[ωB97M-V//ωB97X-D3(BJ)] the gas-phase dissociation Hf(NEt2)4⁺ → Hf(NEt2)3⁺ (rearranged) + NEt2 (remark: not checked against measurements): ΔE of dissociation at 0 K = 1.99 eV